First-principles data

Q: What does LDA give for Sn₃Sb₂Se₆(101̄0) [P3̄1m, trigonal] (12.1 Å film) (remark: doubtful: the cell's symmetry or starting geometry may have kept it from a lower structure)?
A: The density of states within about 0.2 eV of the Fermi level is 0.219 states/eV per atom.

Task: estimate the HSE06 result for Hf2TiCrC4 [C2/m].
Answer: density of states within about 0.2 eV of the Fermi level 0.171 states/eV per atom, spin polarisation near the Fermi level 45.96 % and largest spin moment on one atom 2.147 μB

Task: estimate the HSE06 result for BaPtZn₃(010) [Cmc2₁, orthorhombic] (6.0 Å film).
Answer: density of states within about 0.2 eV of the Fermi level 0.524 states/eV per atom

Task: estimate the TM result for Rh₂AgSn₄ [R3̄m, rhombohedral].
Answer: density of states within about 0.2 eV of the Fermi level 0.421 states/eV per atom

Q: What does r²SCAN+D3(BJ)-ATM give for Zr₆MoRh(100) [I4/mmm, tetragonal] (4.6 Å film)?
A: The density of states within about 0.2 eV of the Fermi level is 1.090 states/eV per atom.

Q: What does optPBE-vdW give for the (001) surface of YNi2Zn4 [P42/mnm] (10.1 Å film)?
A: The density of states within about 0.2 eV of the Fermi level is 0.578 states/eV per atom.

Q: What does LDA give for Y₅PtZn₄(110) [P4/mmm, tetragonal] (7.5 Å film)?
A: The density of states within about 0.2 eV of the Fermi level is 0.954 states/eV per atom.

Q: What does r²SCAN give for a film, in (001) orientation, of Ti₅Ru₆As (about 13 Å thick (on the ordered crystal's own axes), with V for the outermost Ti)?
A: The density of states within about 0.2 eV of the Fermi level is 0.620 states/eV per atom, the spin polarisation near the Fermi level is 15.33 % and the largest spin moment on one atom is 1.597 μB.

Task: estimate the PBEsol result for the (010) surface of Mg6InBi5 [P-1] (6.5 Å film).
Answer: density of states within about 0.2 eV of the Fermi level 0.347 states/eV per atom

Q: What does HSE06 give for Ta₄GaGeC₂ [P6̄m2, hexagonal]?
A: The density of states within about 0.2 eV of the Fermi level is 0.292 states/eV per atom.

Task: estimate the vdW-DF3-opt1 result for KRh₂P₂(101) [I4/mmm, tetragonal] (7.4 Å film).
Answer: density of states within about 0.2 eV of the Fermi level 0.705 states/eV per atom

Q: What does LDA (VWN) give for HfPd₂Ag(110) [P4/mmm, tetragonal] (12.0 Å film)?
A: The density of states within about 0.2 eV of the Fermi level is 0.409 states/eV per atom.

Task: estimate the HSE06 result for Y₃Au₄Ga₂(010) [C2/m, monoclinic] (4.5 Å film).
Answer: density of states within about 0.2 eV of the Fermi level 0.613 states/eV per atom

Q: What does r²SCAN give for the (100) surface of Sc4TiO4Se4 [C2/m] (6.6 Å film)?
A: The density of states within about 0.2 eV of the Fermi level is 0.345 states/eV per atom.

Task: estimate the HSE06 result for the (110) surface of Pt2Ni3Al5 [P2/m] (8.2 Å film).
Answer: density of states within about 0.2 eV of the Fermi level 0.362 states/eV per atom

Q: What does N12-SX give for SrLaCu2Sb2 [P-3m1]?
A: The density of states within about 0.2 eV of the Fermi level is 0.305 states/eV per atom.